DFT results

4H-silicon carbide, Sc_Si–Si_C complex, 4H polytype, charge 0, spin 1/2, on the quasi-cubic site of C and the quasi-cubic site of Si, about C3v symmetry, nucleus: Si with 4 C at 1.90 Å, 3.22 Å from the atom with the most spin
functional: HSE06
remark: the isotropic part lacks core polarization
isotropic part of the ²⁹Si hyperfine tensor: -25.9 MHz
anisotropic ²⁹Si hyperfine constant b (A∥ = a + 2b): -0.37 MHz

diamond cubic silicon in No. 227, Se_Si–Oᵢ complex, charge +1, spin 1/2, about Cs symmetry, nucleus: Si with 1 O at 1.60 Å, 2 Si at 2.32 Å and 1 Se at 2.44 Å, 4.09 Å from the atom with the most spin
functional: DD-PBE0 on HSE06 geometries
remark: probably depends on the cell's size; the isotropic part lacks core polarization
isotropic part of the ²⁹Si hyperfine tensor: -13.4 MHz
anisotropic ²⁹Si hyperfine constant b (A∥ = a + 2b): -5.80 MHz

beta-silicon nitride, Rhᵢ center, charge +2, spin 1/2, about Ci symmetry, nucleus: Si with 4 N at 1.72 to 1.80 Å, 3.45 Å from the atom with the most spin, mean of 2 alike
functional: PBEsol on HSE06 geometries
remark: the isotropic part lacks core polarization
isotropic part of the ²⁹Si hyperfine tensor: 0.92 MHz
anisotropic ²⁹Si hyperfine constant b (A∥ = a + 2b): -0.25 MHz